When the Ga0.0625In0.9375As–AlSb heterointerface, coherently strained to (001)-oriented In0.75Al0.25As is calculated with HSE06 + spin-orbit coupling, the CBO (AlSb relative to Ga0.0625In0.9375As) is 1.21 eV, the VBO (Ga0.0625In0.9375As relative to AlSb) is -0.301 eV, the theoretical band gap Eg of Ga0.0625In0.9375As is 0.333 eV and the theoretical band gap Eg of AlSb is 1.24 eV.
When In0.5625Ga0.4375As/AlAs0.625Sb0.375 on InP(001) is calculated with HSE06 + spin-orbit coupling, the CBO (AlAs0.625Sb0.375 relative to In0.5625Ga0.4375As) is 0.818 eV, the VBO (In0.5625Ga0.4375As relative to AlAs0.625Sb0.375) is 0.104 eV, the theoretical band gap Eg of In0.5625Ga0.4375As is 0.601 eV and the theoretical band gap Eg of AlAs0.625Sb0.375 is 1.52 eV.
When Zn0.4375Cd0.5625Se/Zn0.1875Cd0.0625Mg0.75Se on InP(001) is calculated with HSE06 + spin-orbit coupling, the CBO (Zn0.1875Cd0.0625Mg0.75Se relative to Zn0.4375Cd0.5625Se) is 0.777 eV, the VBO (Zn0.4375Cd0.5625Se relative to Zn0.1875Cd0.0625Mg0.75Se) is 0.598 eV, the theoretical band gap Eg of Zn0.4375Cd0.5625Se is 1.68 eV and the theoretical band gap Eg of Zn0.1875Cd0.0625Mg0.75Se is 3.06 eV.
We ran HSE06 + spin-orbit coupling on the In0.75Ga0.25As0.8125Sb0.1875–AlSb0.9375As0.0625 heterointerface, coherently strained to (001)-oriented InAs and found that its CBO (AlSb0.9375As0.0625 relative to In0.75Ga0.25As0.8125Sb0.1875) is 1.27 eV, its VBO (In0.75Ga0.25As0.8125Sb0.1875 relative to AlSb0.9375As0.0625) is 0.0271 eV, its theoretical band gap Eg of In0.75Ga0.25As0.8125Sb0.1875 is 0.164 eV and its theoretical band gap Eg of AlSb0.9375As0.0625 is 1.46 eV.
When the Ga0.4375In0.5625As–Al0.75In0.25As heterointerface, coherently strained to (001)-oriented In0.375Al0.625As is calculated with HSE06 + spin-orbit coupling, the CBO (Al0.75In0.25As relative to Ga0.4375In0.5625As) is 0.793 eV, the VBO (Ga0.4375In0.5625As relative to Al0.75In0.25As) is 0.433 eV, the theoretical band gap Eg of Ga0.4375In0.5625As is 0.625 eV and the theoretical band gap Eg of Al0.75In0.25As is 1.85 eV.
We ran HSE06 + spin-orbit coupling on the GaAs–ZnSe heterointerface, coherently strained to (110)-oriented GaAs (remark: this method failed a lab check: barrier for electrons) and found that its CBO (ZnSe relative to GaAs) is 0.0679 eV. Experimentally, the interface of ZnSe with GaAs has a conduction band offset of 0.26 eV (in size, (001) face, ZnSe on GaAs(001), Zn-rich interface, photoemission).
When the Ga0.9375In0.0625As–AlP heterointerface, coherently strained to (110)-oriented AlAs0.0625P0.9375 is calculated with HSE06 + spin-orbit coupling, the CBO (AlP relative to Ga0.9375In0.0625As) is -0.301 eV, the VBO (Ga0.9375In0.0625As relative to AlP) is 1.37 eV, the theoretical band gap Eg of Ga0.9375In0.0625As is 1.17 eV and the theoretical band gap Eg of AlP is 2.24 eV.
We ran HSE06 + spin-orbit coupling on the In0.125Al0.6875Ga0.1875N–Ga0.875In0.125N heterointerface, coherently strained to (0001)-oriented GaN and found that its CBO (Ga0.875In0.125N relative to In0.125Al0.6875Ga0.1875N) is -0.690 eV and its theoretical band gap Eg of Ga0.875In0.125N is 2.75 eV.
When β-Al0.25In0.25Ga1.5O3/β-AlIn0.5Ga0.5O3 on β-Al0.25In0.25Ga1.5O3(−201) is calculated with a dielectric-dependent hybrid + spin-orbit coupling, the CBO (β-AlIn0.5Ga0.5O3 relative to β-Al0.25In0.25Ga1.5O3) is 0.255 eV, the theoretical band gap Eg of β-Al0.25In0.25Ga1.5O3 is 4.95 eV and the theoretical band gap Eg of β-AlIn0.5Ga0.5O3 is 5.14 eV.
We ran HSE06 + spin-orbit coupling on the Ga0.75In0.25As–Al0.6875In0.3125P heterointerface, coherently strained to (001)-oriented Ga0.75In0.25As and found that its CBO (Al0.6875In0.3125P relative to Ga0.75In0.25As) is 0.333 eV, its VBO (Ga0.75In0.25As relative to Al0.6875In0.3125P) is 0.663 eV, its theoretical band gap Eg of Ga0.75In0.25As is 0.883 eV and its theoretical band gap Eg of Al0.6875In0.3125P is 1.88 eV.
We ran HSE06 + spin-orbit coupling on the In0.75Ga0.25As0.8125Sb0.1875–Al0.875In0.125Sb heterointerface, coherently strained to (001)-oriented InAs and found that its CBO (Al0.875In0.125Sb relative to In0.75Ga0.25As0.8125Sb0.1875) is 1.26 eV, its VBO (In0.75Ga0.25As0.8125Sb0.1875 relative to Al0.875In0.125Sb) is -0.113 eV, its theoretical band gap Eg of In0.75Ga0.25As0.8125Sb0.1875 is 0.164 eV and its theoretical band gap Eg of Al0.875In0.125Sb is 1.32 eV.
We ran HSE06 + spin-orbit coupling on the Ga0.4375In0.5625As–In0.125Al0.6875Ga0.1875As0.6875Sb0.3125 heterointerface, coherently strained to (001)-oriented InP and found that its CBO (In0.125Al0.6875Ga0.1875As0.6875Sb0.3125 relative to Ga0.4375In0.5625As) is 0.951 eV, its VBO (Ga0.4375In0.5625As relative to In0.125Al0.6875Ga0.1875As0.6875Sb0.3125) is 0.0247 eV, its theoretical band gap Eg of Ga0.4375In0.5625As is 0.601 eV and its theoretical band gap Eg of In0.125Al0.6875Ga0.1875As0.6875Sb0.3125 is 1.58 eV.
We ran HSE06 + spin-orbit coupling on the InAs–In0.5Al0.5As0.875Sb0.125 heterointerface, coherently strained to (001)-oriented InAs0.5P0.5 and found that its CBO (In0.5Al0.5As0.875Sb0.125 relative to InAs) is 0.626 eV, its VBO (InAs relative to In0.5Al0.5As0.875Sb0.125) is 0.145 eV, its theoretical band gap Eg of InAs is 0.315 eV and its theoretical band gap Eg of In0.5Al0.5As0.875Sb0.125 is 1.09 eV.
When the In0.3125Ga0.6875As0.375Sb0.625–In0.1875Al0.75Ga0.0625As0.25Sb0.75 heterointerface, coherently strained to (001)-oriented InAs is calculated with HSE06 + spin-orbit coupling, the CBO (In0.1875Al0.75Ga0.0625As0.25Sb0.75 relative to In0.3125Ga0.6875As0.375Sb0.625) is 0.841 eV, the VBO (In0.3125Ga0.6875As0.375Sb0.625 relative to In0.1875Al0.75Ga0.0625As0.25Sb0.75) is 0.288 eV, the theoretical band gap Eg of In0.3125Ga0.6875As0.375Sb0.625 is 0.308 eV and the theoretical band gap Eg of In0.1875Al0.75Ga0.0625As0.25Sb0.75 is 1.44 eV.
When the Ga0.8125Al0.1875As–Al0.1875Ga0.8125As0.75Sb0.25 heterointerface, coherently strained to (001)-oriented In0.125Ga0.875As is calculated with HSE06 + spin-orbit coupling, the CBO (Al0.1875Ga0.8125As0.75Sb0.25 relative to Ga0.8125Al0.1875As) is 0.0602 eV, the VBO (Ga0.8125Al0.1875As relative to Al0.1875Ga0.8125As0.75Sb0.25) is -0.311 eV, the theoretical band gap Eg of Ga0.8125Al0.1875As is 1.41 eV and the theoretical band gap Eg of Al0.1875Ga0.8125As0.75Sb0.25 is 1.16 eV.
We ran HSE06 + spin-orbit coupling on the Ga0.3125In0.6875As–AlSb0.625As0.375 heterointerface, coherently strained to (001)-oriented In0.75Al0.25As and found that its CBO (AlSb0.625As0.375 relative to Ga0.3125In0.6875As) is 1.10 eV, its VBO (Ga0.3125In0.6875As relative to AlSb0.625As0.375) is -0.0220 eV, its theoretical band gap Eg of Ga0.3125In0.6875As is 0.405 eV and its theoretical band gap Eg of AlSb0.625As0.375 is 1.48 eV.